{"formula": "cubic Li3Bi", "sg": "Fm-3m", "xc": "DFT-PBE", "conduction-band effective mass [m_e]": 0.35}
{"formula": "zinc-blende GaAs", "case": "-1.6% biaxial strain in the (001) plane", "xc": "DFT-PBE", "remark": "doubtful: the gap is so narrow that the bands may be inverted", "conduction-band effective mass [m_e]": 0.02, "experimental value": "unstrained GaAs (F-43m): electron mass 0.07 m_e (300 K)"}